HSE06 on r²SCAN geometries gives an H atom (of a hydroxyl; nearest O at 0.979 and 2.00 Å; its O has Ga at 2.07 Å (which has 5 O), In at 2.12 Å (4 O)) at interstitial H (charge +1; as a hydroxyl; nearest metals Ga at 2.5 Å, In at 2.6 Å, In at 2.7 Å, Ga at 2.9 Å and Zn at 3.0 Å) in amorphous In-Ga-Zn-O (In:Ga:Zn = 1:1:2) (remark: such values missed their lab check, which had only other elements; a learned potential made the glass) a ²H quadrupole coupling constant C_Q of 0.256 MHz and a quadrupole asymmetry parameter η of 0.07.